{"compound": "rhombohedral Ba3FeO4", "space_group": "R-3c", "system": "neutral Ar interstitial, 32-atom cell", "method": "r2SCAN+rVV10", "total spin moment m_s of the cell [μB]": 16, "maximum site-projected spin moment [μB]": 3.225}
{"compound": "tetragonal Cu2ScY", "space_group": "P4/mmm", "method": "PBEsol", "lowest zone-center optical phonon frequency (negative if imaginary) [cm⁻¹]": 103.4}
{"compound": "SrIrRh2Ga4", "space_group": "R-3m", "system": "neutral Ir-on-Ga antisite (13-fold site), 32-atom cell", "method": "r2SCAN", "average outward displacement of the defect's nearest neighbors [Å]": -0.015, "largest displacement of a host atom [Å]": 0.226}
{"compound": "orthorhombic AgCu8Pt3", "space_group": "Pmmm", "system": "Cu-site Cd (site 4 of 5), 1 in 32", "method": "r2SCAN", "substitutional energy [eV]": 0.0}
{"compound": "hexagonal Al2CIn", "space_group": "P6_3/mmc", "method": "r2SCAN", "lattice parameter a [Å]": 3.131, "c lattice constant [Å]": 13.92}
{"compound": "tetragonal CdGeHgSe4", "space_group": "I-4", "system": "neutral Hg vacancy, 35-atom cell", "method": "r2SCAN", "average outward displacement of the defect's nearest neighbors [Å]": -0.539, "largest displacement of a host atom [Å]": 0.642}
{"compound": "monoclinic Be2HgTe6Zn3", "space_group": "Cm", "system": "neutral Zn vacancy (site 3 of 3), 36-atom cell, from the pure elements", "method": "HSE06", "remark": "doubtful: it includes the strain energy of another functional's geometry", "formation energy E_f [eV]": 3.0}
{"compound": "rhombohedral Al4LaPd2Ru", "space_group": "R-3m", "system": "neutral N interstitial, 32-atom cell", "method": "LDA", "density of states N(E) averaged over approximately E_F ± 0.4 eV [states/eV per atom]": 0.390}
{"compound": "hexagonal Al2Pt3", "space_group": "P6_3/mmc", "system": "(0001) slab, 19.4 Å film", "method": "r2SCAN", "density of states N(E) averaged over approximately E_F ± 0.2 eV [states/eV per atom]": 0.263}
{"compound": "orthorhombic Ag2Se3Si", "space_group": "Cmc2_1", "system": "(010) slab, 10.8 Å film", "method": "r2SCAN", "specific surface energy [J m-2]": 0.2}
{"compound": "tetragonal FeMo4Nb5", "space_group": "P4/mmm", "system": "(110) slab, 9.0 Å film", "method": "HISS", "magnetization M [Bohr magnetons per atom]": 0.2}
{"compound": "monoclinic As2Ba2Pt", "space_group": "C2/m", "system": "(010) slab, 4.3 Å film", "method": "HSE06", "electron affinity (EA) [eV]": 2.0}